Calculated properties

At the DFT-HSE06 level, YSeCl (Pnma) shows a calculated band gap of 2.1 eV.

At the DFT-r2SCAN level, cesium rubidium technetium chloride (CsRbTc2Cl6) (Fm-3m) shows a calculated band gap of 1.9 eV.

At the DFT-HSE06 level, magnesium titanium tin oxide (MgTi2SnO6) (P-3) shows a calculated band gap of 2.6 eV.

According to r2SCAN+rVV10, lutetium carbide (Lu2C) (R-3m) has a calculated band gap of 0.0 eV.